Simulation summary

1. gas-phase reaction ZrCl3(NH2) → ZrCl2(NH2) + Cl: a collision-limit estimate on PBE0-D3(BJ) (remark: not checked against measurements) upper limit of log10 k∞ (k∞ in s⁻¹) at 200 °C -36.6, upper limit of log10 k∞ (k∞ in s⁻¹) at 300 °C -27.4, upper limit of log10 k∞ (k∞ in s⁻¹) at 400 °C -21.0
2. gas-phase reaction Ru(thd)2 → Ru(thd) + thd, thd: 2,2,6,6-tetramethyl-3,5-heptanedionato: a collision-limit estimate on ωB97M(2)//PBE0-D3(BJ) (remark: not checked against measurements; a ground state's spin is unsure) upper limit of log10 k∞ (k∞ in s⁻¹) at 200 °C -29.0, upper limit of log10 k∞ (k∞ in s⁻¹) at 300 °C -20.1, upper limit of log10 k∞ (k∞ in s⁻¹) at 400 °C -13.8
3. the gas-phase reaction SbH2 → SbH + H: a collision-limit estimate on r2SCAN-D4//PBE0-D3(BJ) (remark: not checked against measurements) upper limit of log10 k∞ (k∞ in s⁻¹) at 200 °C -12.9, upper limit of log10 k∞ (k∞ in s⁻¹) at 300 °C -8.0, upper limit of log10 k∞ (k∞ in s⁻¹) at 400 °C -4.4
4. the gas-phase reaction GaHF2 → GaF2 + H: a collision-limit estimate on CCSD(T)//PBE0-D3(BJ) (remark: not checked against measurements) upper limit of log10 k∞ (k∞ in s⁻¹) at 200 °C -21.1, upper limit of log10 k∞ (k∞ in s⁻¹) at 300 °C -14.5, upper limit of log10 k∞ (k∞ in s⁻¹) at 400 °C -9.9
5. gas-phase reaction MoCl5(SMe) → MoCl5 + SMe: a collision-limit estimate on r2SCAN-D4//PBE0-D3(BJ) (remark: not checked against measurements; the program warned about an electronic state) upper limit of log10 k∞ (k∞ in s⁻¹) at 200 °C 6.7, upper limit of log10 k∞ (k∞ in s⁻¹) at 300 °C 8.7, upper limit of log10 k∞ (k∞ in s⁻¹) at 400 °C 10.1
6. gas-phase reaction Sr(OtBu)2 → Sr(OtBu) + OtBu: a collision-limit estimate on PBE0-D3(BJ) (remark: not checked against measurements) upper limit of log10 k∞ (k∞ in s⁻¹) at 200 °C -22.4, upper limit of log10 k∞ (k∞ in s⁻¹) at 300 °C -15.3, upper limit of log10 k∞ (k∞ in s⁻¹) at 400 °C -10.3
7. the gas-phase reaction AlCl(NMe2)2 → AlCl(NMe2) + NMe2: a collision-limit estimate on CCSD(T)//PBE0-D3(BJ) (remark: not checked against measurements) upper limit of log10 k∞ (k∞ in s⁻¹) at 200 °C -22.5, upper limit of log10 k∞ (k∞ in s⁻¹) at 300 °C -15.1, upper limit of log10 k∞ (k∞ in s⁻¹) at 400 °C -9.9
8. the gas-phase reaction Te(nPr)2 → Te(nPr) + nPr: a collision-limit estimate on ωB97M(2)//PBE0-D3(BJ) (remark: not checked against measurements) upper limit of log10 k∞ (k∞ in s⁻¹) at 200 °C -4.6, upper limit of log10 k∞ (k∞ in s⁻¹) at 300 °C -0.2, upper limit of log10 k∞ (k∞ in s⁻¹) at 400 °C 2.9
9. the gas-phase reaction BH2(NEt2) → BH2 + NEt2: a collision-limit estimate on PBE0-D3(BJ) (remark: not checked against measurements) upper limit of log10 k∞ (k∞ in s⁻¹) at 200 °C -39.7, upper limit of log10 k∞ (k∞ in s⁻¹) at 300 °C -29.4, upper limit of log10 k∞ (k∞ in s⁻¹) at 400 °C -22.2
10. gas-phase reaction Zr(MeCp)(NEt2)3 → Zr(MeCp)(NEt2)2 + NEt2: a collision-limit estimate on r2SCAN-D4//PBE0-D3(BJ) (remark: not checked against measurements) upper limit of log10 k∞ (k∞ in s⁻¹) at 200 °C -13.6, upper limit of log10 k∞ (k∞ in s⁻¹) at 300 °C -7.6, upper limit of log10 k∞ (k∞ in s⁻¹) at 400 °C -3.4
11. the gas-phase reaction AsH2(NHtBu) → AsH2 + NHtBu: a collision-limit estimate on ωB97M-V//PBE0-D3(BJ) (remark: not checked against measurements) upper limit of log10 k∞ (k∞ in s⁻¹) at 200 °C -8.1, upper limit of log10 k∞ (k∞ in s⁻¹) at 300 °C -3.4, upper limit of log10 k∞ (k∞ in s⁻¹) at 400 °C -0.1
12. gas-phase reaction CuCp(CNMe) → CuCp + CNMe, CNMe: methyl isocyanide: a collision-limit estimate on r2SCAN-D4//PBE0-D3(BJ) (remark: not checked against measurements) upper limit of log10 k∞ (k∞ in s⁻¹) at 200 °C -12.4, upper limit of log10 k∞ (k∞ in s⁻¹) at 300 °C -7.2, upper limit of log10 k∞ (k∞ in s⁻¹) at 400 °C -3.6